Computed values

crystal  symmetry  system  functional  remark  result
Au monomer on bare MgO(100)  -  -  r2SCAN+rVV10  this method missed its lab check on barriers  minimum activation energy for surface diffusion by hopping 0.378 eV
baddeleyite-type hafnia  -  Ti-on-Hf substitution adjacent to a Zr-on-Hf substitution, charge -1, spin 1/2, about C1 symmetry, nucleus: O with 2 Hf at 2.03 to 2.04 Å and 1 Ti at 2.06 Å, 2.06 Å from the atom with the most spin  DD-PBE0 on HSE06 geometries  -  ¹⁷O A_iso 2.73 MHz; axial component of the ¹⁷O hyperfine tensor, (A∥ − A_iso)/2 -1.02 MHz; ¹⁷O CQ 0.61 MHz; net unpaired spin inside the atomic Voronoi polyhedron -0.001 electrons
amorphous SiO2 with 4.1 OH per nm²  -  band of the O-H stretch of OH bonded to Hf (one mode per cell) at the reacting site after the step (O)2HfCl2* + H2O → (O)2HfCl(OH)* + HCl (earlier: HfCl4 binds at O-H and loses Cl as HCl, then the grafted group loses Cl as HCl to another O-H), 1.5 nm² cell  HSE06-D3(BJ)  one small patch, and a learned potential made the glass; the product may have lower forms  mean bond length ⟨r⟩ of the stretching bonds 0.955 Å
the reaction Ru(acac)3* → Ru(acac)2* + acac* on Ru(0001) precovered with 5.7 NH per nm²  -  1.59 nm² cell, acac: acetylacetonate  harmonic transition-state theory on RPBE//rev-vdW-DF2  the barrier may be far too high, as the path may not begin at the reactant's lowest pose; DFT didn't follow the whole path; may be too fast, as any rise to the separated fragments isn't counted; the reactant is unbound in this method, so this means little  200 °C forward rate constant, log10(k/s⁻¹) 1.8; 300 °C forward rate constant, log10(k/s⁻¹) 3.6; 400 °C forward rate constant, log10(k/s⁻¹) 4.8
4H-SiC  P63mc  B on Si's site next to Sc on Si's site, 4H polytype, charge -1, Cs symmetry, local vibrational mode: the 3rd highest of 4, in a phonon gap  r2SCAN  -  higher of the kinetic energy distribution (KED) fractions for the 2 carbon atoms 1.74 Å from the defect's boron 0.38; squared amplitude of the normalised mass-weighted eigenvector on a C atom 1.74 Å from the defect B, smaller of 2 such values 0.22; fractional contribution of the defect's boron atom to the kinetic energy of the mode 0.18
Si(100)-(2×1), with one OH and one H on each dimer, and every OH on the same side of the row  -  reaction O-H* + AlMe2(OiPr) → O-AlMe(OiPr)* + CH4 (first ligand exchange), 1.18 nm² cell  r2SCAN+rVV10  -  Δμ⊥ per cell (TS minus unreacted surface, positive toward vacuum) 0.05 e Å; transition-state Hirshfeld charge of the reacting hydrogen atom 0.10 e; transition-state Hirshfeld charge of the reacting aluminum atom 0.50 e; transition-state Hirshfeld charge of the reacting carbon atom -0.22 e; shift in the cell's dipole toward the vacuum after the step and purge of any gaseous product, referenced to the pre-step surface 0.20 e Å
ZnInGaO4  R3m  interstitial Al, ordered model, charge +3, no free-carrier scattering, 1e20 defects/cm³, averaged over directions  HSE06 (partly with r2SCAN force constants) + T-matrix and Boltzmann transport  the same calculation in r2SCAN missed its lab check on dopants that give free carriers; the defect's scattering is probably a little low; the real, disordered material conducts heat much less well  lattice thermal conductivity κL at 200 K 22.1 W/m-K; lattice thermal conductivity κL at 400 K 11.6 W/m-K; lattice thermal conductivity κL at 600 K 8.08 W/m-K
hydroxylated α-Al2O3(1-102) with surface densities of 4.1 nm⁻² terminal OH and 4.1 nm⁻² bridging OH  -  etch step *Al + *OH + HF(g) + NH3(g) → *Al-F + H2O(g) + NH3(g) (HF turning OH into H2O, with NH3 as the proton's relay), lateral cell size: 1.22 nm²  r2SCAN+rVV10  not checked against measurements; a barrierless path may exist; a higher saddle may lie on the way; the saddle covers only a later part of the step; the saddle covers only part of the step  reverse barrier height measured from the adsorbed product state 0.42 eV
Ge at the Σ3 (110) twist grain boundary in bcc Mo  -  one solute atom per 0.84 nm²  RPBE  the same calculation in r2SCAN missed its lab check  min E_seg vs. substitutional solute in bulk Mo (E_seg < 0: segregation favored) -0.17 eV
single Cl atom inserted into amorphous W2C  -  in one cell, at the most stable site, with nearby atoms W 2.36, W 2.36, W 2.44, W 2.50, C 2.63, W 2.88 Å away, without zero-point energy  PBEsol on rescaled r2SCAN geometries  not checked against measurements; a site's energy may be too low, if the glass itself settled; a most stable site has a host atom moved to another place, and a lower one may have been missed; a learned potential made the glass  energy of solution per solute atom at the most favorable site with respect to gas-phase Cl2 1.00 eV
β-gallium(III) oxide  -  Be-on-Ga substitution adjacent to a vacancy on the O sublattice, charge 0, spin 1/2, on the Ga site with 4 O at a mean 1.84 Å and the O site with 3 Ga at a mean 1.91 Å, about Cs symmetry, nucleus: Ga with 5 O at 1.93 to 2.07 Å, with the most spin, mean of 2 alike  PBEsol on HSE06 geometries  this charge is never the stable one; the isotropic part lacks core polarization  Fermi contact term for ⁶⁹Ga 1054 MHz; Ga-69 dipolar hyperfine constant A_dip (A∥ = A_iso + 2A_dip) 24.6 MHz
HCN* → CH* + N* elementary reaction on Si-terminated NbSi2 ((10-12) facet) with an N precoverage of 2.0 per nm²  -  periodic surface cell of 1.53 square nanometres  harmonic transition-state theory on r2SCAN+rVV10//rev-vdW-DF2  the same calculation in rev-vdW-DF2 missed its lab check on clean surfaces' barriers; the surface itself rearranges; the search may have missed a lower arrangement of the layer  200 °C forward rate constant, log10(k/s⁻¹) 3.2; 300 °C forward rate constant, log10(k/s⁻¹) 5.0; 400 °C forward rate constant, log10(k/s⁻¹) 6.2; log10 kb (s⁻¹ per site, unit coverages) at 300 °C -3.6